Ba6PdAg5 [Cmmm] | r2SCAN (remark: metallic, and in good metals electrons carry most of the heat) | bulk modulus divided by modulus of rigidity: 2.33 | longitudinal sound velocity: 2.65 km s⁻¹ | transverse elastic wave velocity v_t: 1.38 km s⁻¹ | v_m: 1.55 km s⁻¹ | characteristic Debye temperature Θ: 144 K | minimum phonon thermal conductivity: 0.29 W/(m K)
AgAu15In4 [P4/mmm] | r2SCAN | interband contribution to ε_2 at 0.5 eV: 60 | interband contribution to ε_2 at 0.75 eV: 32 | interband contribution to ε_2 at 1 eV: 13 | interband contribution to ε_2 at 1.25 eV: 9.0 | interband contribution to ε_2 at 1.5 eV: 9.9 | interband contribution to ε_2 at 2 eV: 7.8
C10H14N2O4 [P-1] | r²SCAN+rVV10 | convex hull distance ΔE_hull: 196 meV per atom | crystal binding energy relative to isolated atoms: 4.69 eV atom⁻¹ | crystal density: 1.57 g/cm3
CrP4 [C2/c] | r2SCAN | single-crystal elastic constant C46: 18.4 GPa
NbV2W3Mo6 [Cmmm] | r2SCAN | DOS at the Fermi level: 0.42 per eV per atom
Mg4HfIn5 [P4/mmm] | r2SCAN | DOS at E_F with SOC: 0.44 per eV per atom
Eu3Ga8 [Immm] | r2SCAN | total magnetic moment per atom: 1.91 Bohr magnetons per atom
Sc3Zr3NiTe2 [P-62m] | r2SCAN | modulus of the zirconium nuclear quadrupole coupling e²Qq/h: 20.2 MHz | highest nuclear quadrupole resonance frequency of zirconium: 5.61 MHz | electric field gradient (EFG) V_zz at nickel nuclei: 4.29 ×10²¹ V/m² | nickel electric field gradient (EFG) asymmetry parameter: 0.00 | modulus of the nickel nuclear quadrupole coupling e²Qq/h: 16.8 MHz | highest nuclear quadrupole resonance frequency of nickel: 8.41 MHz
Y2RhPt9 [P4/mmm] | r2SCAN | calculated E_g (with SOC): 0.00 eV
Rb2PaO4 [I4/mmm] | r2SCAN | number of electrons in occupied 4p states per Rb atom: 5.9 | Rb 4p-band center vs. E_F (occupied states): -9.55 eV | number of electrons in occupied 6d states per Pa atom: 1.7 | Pa 6d-band center vs. E_F (occupied states): -2.79 eV | number of electrons in occupied 5f states per Pa atom: 1.6 | Pa 5f-band center vs. E_F (occupied states): -1.66 eV
Rh2TaGe [I4/mmm] | r2SCAN | number of electrons in occupied 4p states per Ge atom: 2.9 | Ge 4p-band center vs. E_F (occupied states): -4.62 eV
Pd5Pt3 [R-3m] | r2SCAN | Pd 4d PDOS at E_F (states/eV/Pd atom): 1.63 | Pt 5d PDOS at E_F (states/eV/Pt atom): 1.58
Zr2PdAu3 [P4mm] | r2SCAN | closest Zr–Au contact distance: 2.83 Å | closest Pd–Au contact distance: 2.86 Å | closest Zr–Pd contact distance: 2.87 Å
RaCe2S3 [P-3m1] | r²SCAN+rVV10 | closest Ce–S contact distance: 2.91 Å | closest Ra–S contact distance: 3.21 Å
CoCuSb2 [P-3m1] | r2SCAN | logarithmic volume derivative of the magnetic moment: 16.9 | hydrostatic bulk modulus: 104 GPa
MgIn2Te4 (magnesium indium telluride) [R-3m] | r²SCAN+rVV10 | B_0: 28 GPa
Ni8Al2As [Immm] | r2SCAN | electric field gradient (EFG) V_zz at aluminum nuclei: -0.68 ×10²¹ V/m² | aluminum electric field gradient (EFG) asymmetry parameter: 0.03 | modulus of the aluminum nuclear quadrupole coupling e²Qq/h: 2.40 MHz | highest nuclear quadrupole resonance frequency of aluminum: 0.719 MHz | electric field gradient (EFG) V_zz at arsenic nuclei: 10.2 ×10²¹ V/m² | arsenic electric field gradient (EFG) asymmetry parameter: 0.04
K2AgRhF6 [Fm-3m] | r2SCAN | average QTAIM atomic volume of K: 20.6 Å³ | average QTAIM atomic volume of Ag: 17.1 Å³ | average QTAIM atomic volume of Rh: 11.9 Å³ | average QTAIM atomic volume of F: 14.8 Å³
CaFeAl3 [Pm-3m] | r2SCAN | DOS at the Fermi level: 0.22 per eV per atom
Ni2PtSi2 [P4/mbm] | r2SCAN | volume-normalized absorption cross section of a small nanosphere in water (400–700 nm): 13 μm²/μm³ | volume-normalized absorption cross section of a small nanosphere in water (700–1350 nm): 4.8 μm²/μm³
Rb2HgNp3O12 [C2/m] | r2SCAN | calculated E_g (direct): 0.82 eV | calculated E_g (with SOC): 0.57 eV
GeAsS [Pnna] | r²SCAN+rVV10 | electric field gradient (EFG) V_zz at arsenic nuclei: -13.9 ×10²¹ V/m² | arsenic electric field gradient (EFG) asymmetry parameter: 0.52 | modulus of the arsenic nuclear quadrupole coupling e²Qq/h: 104 MHz | highest nuclear quadrupole resonance frequency of arsenic: 54.4 MHz | electric field gradient (EFG) V_zz at sulfur nuclei: -15.9 ×10²¹ V/m² | sulfur electric field gradient (EFG) asymmetry parameter: 0.44
IrAl3 [P42/mnm] | r2SCAN | interband contribution to ε_2 at 0.5 eV: 1.9 | interband contribution to ε_2 at 0.75 eV: 9.1 | interband contribution to ε_2 at 1 eV: 14 | interband contribution to ε_2 at 1.25 eV: 19 | interband contribution to ε_2 at 1.5 eV: 26 | interband contribution to ε_2 at 2 eV: 23
monazite-type LaAsO4 [P21/c] | r2SCAN | mean net atomic charge of La from Bader analysis: 2.31 e | mean net atomic charge of As from Bader analysis: 2.82 e | mean net atomic charge of O from Bader analysis: -1.28 e